First-principles data

Task: estimate the r2SCAN+rVV10 result for monoclinic Ga3AsSe3 (space group Cm, #8).
Answer: volumetric mass density 5.13 g/cc, energy relative to competing phases 10 meV atom⁻¹ and energy of cohesion 3.51 eV atom⁻¹